Simulation summary

When hcp elemental lead [P63/mmc, #194] is calculated with DFT (r2SCAN) (remark: not checked against measurements; the lattice has imaginary phonons at 295 K in one or more functionals), the share of the Fermi surface area (open sheets) is 61 % and the share of the Fermi surface area (closed hole pockets) is 38 %.
When a free-standing 0.81 nm diameter [111] nanowire of Ir [Fm-3m] (24 atoms per repeat) is calculated with PBEsol on rescaled r2SCAN geometries (remark: this method missed its lab check on elements' work functions), the work function is 5.07 eV.
We ran HISS + transition-state theory with a kT/h prefactor on an O vacancy near the interface of HfO2/SiO2 on Si(001) (model 2) (0.8 Å into the amorphous SiO2 from interface 1, the upper (001) face of Si against SiO2, total charge 0, reaction: Si-Si + H2O → Si-OH + H-Si) (remark: one path at one site in one model; not checked against measurements) and found that its log10 of the zero-point-corrected forward rate per second (at 125 °C) is 0.5, its log10 of the zero-point-corrected forward rate per second (at 400 °C) is 5.8, its log10 of the zero-point-corrected reverse rate per second (at 125 °C) is -25.2 and its log10 of the zero-point-corrected reverse rate per second (at 400 °C) is -9.4.
We ran r2SCAN on HSE06 geometries on Sn on In's site next to a vacancy of Ga in InGaZnO4 [P2/m] (Ga and Zn ordered in rows, charge -1, spin 1/2, on the In site with 6 O at a mean 2.19 Å, about C1 symmetry, nucleus: O with 2 Zn at 1.97 to 1.98 Å and 1 Ga at 2.14 Å, with the most spin) (remark: in a test radical the isotropic part was over 25% off the all-electron value) and found that its isotropic ¹⁷O hyperfine coupling a is -93.5 MHz and its axial ¹⁷O hyperfine coupling b (A∥ = a + 2b) is -114 MHz.
We ran DFT (r2SCAN) on an extra Zn atom in amorphous WN (relaxed from the largest voids, mean over sites) (remark: not checked against measurements; a learned potential made the glass; the glass settled further at some sites) and found that its solution energy (against bulk Zn) is 1.00 eV.
We ran DFT (r2SCAN) on an O atom (bonded to 4 In; 2.68 Å from the defect) at interstitial H (charge -1; as H on metal; nearest metals In at 1.8 Å, In at 2.3 Å, In at 2.5 Å, In at 2.5 Å and In at 3.2 Å) in a-In2O3 (remark: such values missed their lab check; a learned potential made the glass; usually not the lowest form at this charge) and found that its quadrupole coupling C_Q of ¹⁷O is -1.67 MHz and its field-gradient asymmetry η is 0.42.
We ran r2SCAN-D4//PBE0-D3(BJ) on the gas-phase reaction Al(C2H5)2(MeCp) → Al(C2H5)2 + MeCp (remark: not checked against measurements) and found that its reaction enthalpy at 298 K is 310.7 kJ/mol.
We ran ωB97M-V/SMD//B3LYP-D4 on the third activated complex formed as H3PO4 breaks the Si–N bond of Si(NH2)2F-NH2 (a cluster mimicking silicon nitride) in aqueous solution (3 further explicit waters, etchant at 1 mol/L, associative path; at this point: Si-O forms) and found that its Si-N Wiberg bond order (bond to the leaving group) is 0.51, its intrinsic atomic orbital charge on the central Si is 1.86 e, its intrinsic atomic orbital charge on the leaving N is -0.76 e and its Si-O Wiberg bond order (forming bond) is 0.07.
We ran r2SCAN + T-matrix and Boltzmann transport on an As dopant on a Mg site in rock-salt magnesium monoxide (defect charge +1, concentration 1e20 cm⁻³, carrier-phonon scattering not included) (remark: this method missed its lab check on dopants that give free carriers; the defect's scattering is probably a little low) and found that its reduction of the lattice thermal conductivity at 300 K is 20 % and its added thermal resistivity at 300 K is 4.6 m K/kW.
When surface decomposition of CH2OH* to CHOH* + H* on the Si termination of tetragonal-phase MoSi2(112) is calculated with harmonic transition-state theory on optB88-vdW//rev-vdW-DF2 (remark: the same calculation in rev-vdW-DF2 missed its lab check on barriers; the barrier may be too low, as DFT didn't follow the whole path), the log10 of the forward rate constant in s⁻¹ (200 °C) is -2.0, the log10 of the forward rate constant in s⁻¹ (300 °C) is 0.6 and the log10 of the forward rate constant in s⁻¹ (400 °C) is 2.4.
When Ru(10-11) with adsorbed CO is calculated with RPBE//rev-vdW-DF2 (remark: the same calculation in rev-vdW-DF2 missed its lab check), the adsorption energy (negative if bound) is -1.63 eV and the formation energy (against CH4(g), H2O(g) and H2(g)) is 1.09 eV.
We ran rev-vdW-DF2//r2SCAN+rVV10 on the reaction Hf(hfac)* + Hhfac(g) → Hf(hfac)2* + H* (on O) at a top Hf atom (originally bonded to 6 O) on bare monoclinic HfO2(-111) (1.31 nm² cell) (remark: not checked against measurements; a state may be metastable) and found that its reaction energy of the ligand's uptake is -1.97 eV.
When nitrogen substituting for oxygen in amorphous indium gallium zinc oxide (In:Ga:Zn = 1:2:1) (3-fold O site, pre-defect distances 1.82/1.87 Å to Ga and 2.08 Å to In) is calculated with DD-PBE0 (remark: a learned potential made the glass; not checked against measurements, and a related check on crystals missed; a single hole may be bound too weakly; one site in one model), the transition level below conduction band (+1/0) is 2.16 eV, the transition level below conduction band (0/-1) is 1.04 eV, the transition level above valence band (+1/0) is 1.66 eV and the transition level above valence band (0/-1) is 2.77 eV.
We ran RPBE//rev-vdW-DF2 on SiCl2I2 adsorbed on Ni-terminated δ-Ni2Si(100) (axes b < a < c) (remark: the same calculation in rev-vdW-DF2 missed its lab check on binding energies; some starts fell apart, so it may be short-lived) and found that its harmonic free energy of adsorption at 10 Pa (200 °C) is 0.85 eV, its harmonic free energy of adsorption at 10 Pa (300 °C) is 1.12 eV and its harmonic free energy of adsorption at 10 Pa (400 °C) is 1.39 eV.
When acetylacetonate release SiClOC(CH3)(CHC(CH3)(O))* → acac* + SiCl* on mixed Ni/Si-terminated NiSi(111) (acac: acetylacetonate) is calculated with harmonic transition-state theory on optB88-vdW//rev-vdW-DF2 (remark: the same calculation in rev-vdW-DF2 missed its lab check on barriers; the barrier may be too low, as DFT didn't follow the whole path), the log10 of the forward rate constant in s⁻¹ (200 °C) is 7.3, the log10 of the forward rate constant in s⁻¹ (300 °C) is 8.5, the log10 of the forward rate constant in s⁻¹ (400 °C) is 9.4 and the log10 of the backward rate constant in s⁻¹ (300 °C, per site at unit coverages) is 3.9.
We ran ωB97M-V//ωB97X-D3(BJ) on the gas-phase dissociation PH2(NMe2)⁺ → PH(NMe2) + H⁺ (remark: not checked against measurements) and found that its dissociation energy at 0 K is 8.75 eV.
When the gas-phase dissociative electron attachment e⁻ + Ni(OMe)2 → Ni(OMe)⁻ + OCH3 is calculated with r2SCAN-D4//ωB97X-D3(BJ) (remark: not checked against measurements; a ground state's spin is unsure), the thermochemical threshold energy at 0 K is 2.60 eV.
When the reaction Rh(acac)(CO)2* → Rh(acac)(CO)* + CO* on Rh(111) precovered with 3.8 NH per nm² (1.57 nm² cell, acac: acetylacetonate) is calculated with harmonic transition-state theory on r2SCAN+rVV10//rev-vdW-DF2 (remark: the same calculation in rev-vdW-DF2 missed its lab check on clean surfaces' barriers; the slab's lower magnetic state isn't used; may be too fast, as any rise to the separated fragments isn't counted), the log10 of the forward rate constant in s⁻¹ (200 °C) is 8.8, the log10 of the forward rate constant in s⁻¹ (300 °C) is 9.5, the log10 of the forward rate constant in s⁻¹ (400 °C) is 10.1 and the log10 of the reaction probability per collision from the gas (300 °C, if the layer doesn't block it) is 0.0.
We ran LAK on HfGeTe [P4/nmm, #129] (cell and coordinates from the r²SCAN meta-GGA) and found that its ballistic conductance per area (across the (001) plane) is 0.0593 ×10¹⁵ S/m², its ballistic conductance per area (across the (100) plane) is 0.320 ×10¹⁵ S/m², its ballistic conductance per area (across the (110) plane) is 0.296 ×10¹⁵ S/m², its ballistic conductance per area (across the (101) plane) is 0.302 ×10¹⁵ S/m² and its ballistic conductance per area (across the (111) plane) is 0.287 ×10¹⁵ S/m².
When a Si dangling bond (backed by two N and one O) with B in place of the Si near the interface of Si4O5N2 on Si(001) (1.9 Å into the amorphous Si4O5N2 from interface 1) is calculated with HISS (remark: one site in one model; not checked against measurements), the passivation reaction energy (negative if exothermic) exchanging atoms with α-rhombohedral B and Si (Fermi level at mid-gap of Si) is 0.00 eV.
We ran r2SCAN on r2SCAN+rVV10 geometries on an F atom (bonded to C of the surface) of reacted XeF2 (split into Xe (with no bond to the surface), CH3F (with CH3 from the slab, with no bond to the surface) and F (on Si)) on non-crystalline SiO2 carrying 4.1 Si-CH3 terminations per nm² of surface (adsorbate coverage of 0.69 per nm²) (remark: one small patch, and a learned potential made the glass; other products may be lower) and found that its Bader charge of F (ground state) is -0.68 e, its Bader charge of F (with the core hole, counting its charge) is 0.07 e and its adsorbate's gain of Bader electrons with the core hole (which overstates the charge transfer) is 0.25.
When interstitial H next to interstitial O in beta-Si3N4 [P63/m] (net spin 0 μB at charge +1 and 1 μB at charge 0) is calculated with hybrid DFT (HSE06) (remark: one charge is never the lowest (negative U); such values missed their lab check), the effective phonon energy (charge +1, along the +1/0 configuration coordinate) is 101 meV, the relaxation energy (charge 0, from the geometry of charge +1) is 3.97 eV, the Huang Rhys factor (charge 0, from the geometry of charge +1) is 57 and the effective phonon energy (charge 0, along the +1/0 configuration coordinate) is 69 meV.
When B_Al in Al3Ta(110) (Al termination, depth 1.1 Å) is calculated with BEEF-vdW on rescaled rev-vdW-DF2 geometries (remark: the same calculation in rev-vdW-DF2 missed its lab check on pure metals), the substitution energy (B taken from gaseous BH3 minus 3/2 H2, Al returned to solid Al) is 1.21 eV and the segregation energy (from the like site 4.0 Å deep, negative if this site is favored) is 0.66 eV.
We ran DFT (r2SCAN) on an O atom (bonded to 4 In; 3.39 Å from the defect) at interstitial H (charge +1; as a hydroxyl; nearest metals Zn at 2.4 Å, In at 2.6 Å, Ga at 2.7 Å, In at 3.1 Å and In at 3.1 Å) in amorphous oxide with a metal composition of In:Ga:Zn = 3:1:1 (remark: such values missed their lab check; a learned potential made the glass) and found that its quadrupole coupling C_Q of ¹⁷O is -1.91 MHz and its field-gradient asymmetry η is 0.63.
We ran HSE06 on r2SCAN geometries on an In atom (bonded to 5 O and 1 H; to 5 O without the defect; 1.92 Å from the defect) at interstitial H (charge -1; as H on metal; nearest metals In at 1.8 Å, In at 1.9 Å, Ga at 2.8 Å, Ga at 3.2 Å and In at 3.5 Å) in a-InGaO (In:Ga = 3:1) (remark: such values missed their lab check, which had only other elements; a learned potential made the glass; usually not the lowest form at this charge) and found that its quadrupole coupling C_Q of ¹¹⁵In is 317 MHz.
When the reaction Hf(NMe2)4 → C8H23HfN4* + H* (by C-H scission; Hf(NMe2)4 = tetrakis(dimethylamido)hafnium) at a full inhibitor layer of 2,2,6,6-tetramethyl-3,5-heptanedione (enol) (bound by Hthd → C11H19O2* + ½ H2; 1.3 per nm²), less one molecule per cell, on bare Cu(111) surface (cell footprint 1.48 nm², gas pressure set to 10 Pa) is calculated with transition-state theory on optB88-vdW//r2SCAN+rVV10 (remark: not checked against measurements; assumes that the H is carried off; with estimated vibrations), the log10 of the net rate per site in s⁻¹, ignoring competing reactions (150 °C) is 1.6, the log10 of the net rate per site in s⁻¹, ignoring competing reactions (250 °C) is 1.6 and the log10 of the net rate per site in s⁻¹, ignoring competing reactions (350 °C) is 0.5.
We ran CCSD(T)//ωB97X-D3(BJ) on the gas-phase dissociative ionization e⁻ + AlMe3(OMe2) → AlMe3 + Me2O⁺ + 2 e⁻ (remark: not checked against measurements) and found that its thermochemical threshold energy at 0 K is 10.80 eV.
When gaseous tBuNH2 (name: tert-butylamine) is calculated with binary-encounter-Bethe (BEB) theory on Hartree-Fock orbitals with an ωB97M-V threshold (remark: not checked against measurements), the total electron-impact ionization cross section at 10 eV is 0.0895 Å², the total electron-impact ionization cross section at 12 eV is 0.353 Å², the total electron-impact ionization cross section at 15 eV is 1.24 Å², the total electron-impact ionization cross section at 20 eV is 4.03 Å², the total electron-impact ionization cross section at 30 eV is 8.43 Å² and the total electron-impact ionization cross section at 50 eV is 12.3 Å².
We ran transition-state theory on optB88-vdW//r2SCAN+rVV10 on the reaction HfCl4 → HfCl3* + Cl* on a-MoO3 surface (4.1 OH nm⁻²) representing the native oxide of molybdenum (cell footprint 1.46 nm², gas pressure set to 10 Pa) (remark: r2SCAN+rVV10 missed its lab check on sticking probabilities; an upper limit; from a constrained structure, not a true saddle; one patch of a glass that a learned potential made; other bonds change too; the product can fall back, so it assumes a further step that takes 1 s; with estimated vibrations) and found that its log10 of the net rate per site in s⁻¹, ignoring competing reactions (150 °C) is -0.8, its log10 of the net rate per site in s⁻¹, ignoring competing reactions (250 °C) is -3.3, its log10 of the net rate per site in s⁻¹, ignoring competing reactions (350 °C) is -5.0 and its log10 of the net rate per site in s⁻¹, ignoring competing reactions (450 °C) is -6.2.
We ran ωB97X-D3(BJ) on gaseous Rh(CO)2⁻ (singlet, anion of: dicarbonylrhodium) and found that its Hirshfeld charge on the Rh atom is -0.20 e and its Hirshfeld charge on each carbonyl ligand is -0.40 e.
We ran TASK on near-interface oxygen vacancy in a-HfO2/a-Al2O3 (3-coordinated site (all Al) in amorphous Al2O3, 3.1 Å away from interface 2) (remark: one site in one model; a metastable level in HSE06; the same calculation in HSE06 missed its lab check) and found that its transition level above valence band of amorphous HfO2 (+1/0) is 3.36 eV.
When gaseous RuH(cymene)(NH2) (cymene: p-cymene) is calculated with ωB97X-D3(BJ), the dipole moment is 2.94 D.